| compound | symmetry | system | functional | V/N [Å3/atom] |
|---|---|---|---|---|
| InGa2P3 | I-4m2 | +2.4% biaxial strain in the (001) plane | HSE06 | 22.6 |
| Ca2PtFeN | P4/mmm | - | HSE06 | 18.4 |
| NbW5V2 | I4/mmm | - | PBEsol | 15.2 |
| MgCN2 | R-3m | - | r2SCAN | 10.8 |
| ScAgO2 | P6_3/mmc | biaxial ε∥ = -0.5%, (0001) plane | PBEsol | 13.4 |
| InBSb2 | P-4m2 | - | PBEsol | 25.3 |
| Ta2AlC | R3m | - | SCAN | 14.1 |
| Mg6ZnSe3Te4 | R3m | - | HSE06 | 29.8 |
| Y2RuSi2 | P4/mbm | - | r²SCAN-L | 19.1 |
| Ta2CrIr | P4/mmm | -1.2% biaxial strain in the (001) plane | PBEsol | 15.0 |
| WAg5 | R32 | - | HSE06 | 17.0 |
| Cu2SiSe3 | Imm2 | P = 2 GPa | r2SCAN | 20.2 |